DFT results

| Formula | Case | Method | d_O–H of the adsorbed species [Å] |
|---|---|---|---|
| H2O adsorbed on Ru(0001) precovered with 2.9 tmm per nm² | 1.02 nm² cell, tmm: trimethylenemethane | rev-vdW-DF2 | 0.97 |